Task: estimate the ωB97M-V without VV10//ωB97X-D3(BJ) result for gaseous CHClI (name: chloroiodomethyl radical).
Answer: net dipole moment 0.72 D